* Re2BC (P-3m1): DFT (r2SCAN) net spin moment 0.00 μB/atom
* B₃AsP₂ (Cmc2₁, no. 36): DFT (r2SCAN) net spin moment 0.00 μB/atom
* Fe₉Te₈ (P4mm, no. 99): DFT (r2SCAN) (remark: the magnetic order is undecided) net spin moment 0.00 μB/atom
* PdGe₂ (Cmce, no. 64): DFT (PBEsol) net spin moment 0.00 μB/atom
* KPt₂ (P6/mmm, no. 191): r²SCAN+rVV10 (remark: the magnetic order is undecided) net spin moment 0.00 μB/atom
* Sr2Ni9B6 (R-3c): DFT (r2SCAN) net spin moment 0.00 μB/atom
* spinel CuIn₅S₈: r²SCAN+rVV10 net spin moment 0.00 μB/atom
* Lu14ZrTe18 (P-1): r²SCAN+rVV10 net spin moment 0.00 μB/atom
* TcGe (P213): DFT (r2SCAN) net spin moment 0.00 μB/atom
* Tl₂Sr₃Mn₄O₁₂ (C2/m, no. 12): DFT (r2SCAN) net spin moment 0.00 μB/atom
* Ba2BiVO6 (Cmc21): r²SCANh net spin moment 0.00 μB/atom
* iridium diarsenide (P2/c, no. 13): DFT (r2SCAN) net spin moment 0.00 μB/atom
* Pr₃Al₃V₂O₁₂ (Ia3̄d, no. 230): hybrid DFT (HSE06) (remark: 4f moments left out) net spin moment 0.20 μB/atom
* TiTaNbMo2Tc2 (R3m): DFT (r2SCAN) net spin moment 0.00 μB/atom
* KTa₂MoSi₆N₁₂ (P6̄2m, no. 189): DFT (r2SCAN) net spin moment 0.00 μB/atom
* Ni₄TaW₃O₁₆ (P2, no. 3): DFT (r2SCAN) (remark: the magnetic order is undecided) net spin moment 0.29 μB/atom
* K₃Sr₂Ca₂Bi₃F₂₀ (Cmm2, no. 35): DFT (r2SCAN) net spin moment 0.00 μB/atom
* La₆AgSb₅ (Cmcm, no. 63): DFT (r2SCAN) net spin moment 0.00 μB/atom
* ScHf₆Sn₂N₆ (P3̄m1, no. 164): DFT (r2SCAN) net spin moment 0.00 μB/atom
* ThCo (Pm-3m): DFT (r2SCAN) net spin moment 0.55 μB/atom
* Ta₃Co₂₀B₆ (Fm3̄m, no. 225): DFT (r2SCAN) net spin moment 0.79 μB/atom
* Hf15Ti7WMoO48 (Cmm2): r²SCANh (remark: the magnetic order is undecided) net spin moment 0.03 μB/atom
* KPd4Pt4Si8 (P4): DFT (r2SCAN) net spin moment 0.00 μB/atom
* Sb2O3 (P21/c): DFT (r2SCAN) net spin moment 0.00 μB/atom